Q: What does r2SCAN give for AuCuO$_{2}$ (space group R$\bar{3}$m)?
A: The ⟨μ$_{spin}$(Cu)⟩ including induced moments is 1.65 μB.

Q: What does r2SCAN give for Cu$_{4}$Ge$_{3}$Sr$_{2}$Zn (space group P$\bar{4}$m2)?
A: The bare Drude plasma energy is 4.88 eV, the minimum unscreened plasma energy over polarizations is 4.10 eV, the energy of the lowest plasmon mode is 13.42 eV, the quasi-static Q$_{LSPR}$ (−ε$_{1}$/ε$_{2}$) at 633 nm is 0.57, the opaque-surface solar absorptance α$_{sol}$ is 36 % and the visible light transmittance of a 10 nm film is 37 %.

Q: What does r2SCAN give for Sr13Al6Si8O (space group C2/m)?
A: The mean atoms-in-molecules (AIM) charge on Sr is 1.36 e, the mean atoms-in-molecules (AIM) charge on Al is 0.49 e, the mean atoms-in-molecules (AIM) charge on Si is -2.38 e and the mean atoms-in-molecules (AIM) charge on O is -1.54 e.

Task: estimate the r2SCAN result for the 119Sn Mössbauer spectrum of C$_{2}$Nb$_{4}$SeSn (space group P$\bar{6}$m2).
Answer: isomer shift (IS) at the Sn site relative to CaSnO$_{3}$ or SnO$_{2}$ 1.99 mm/s, quadrupole splitting (QS) at the Sn site 2.24 mm/s, V$_{zz}$(Sn) -27.0 ×10²¹ V/m² and asymmetry parameter η of the Sn EFG tensor 0.00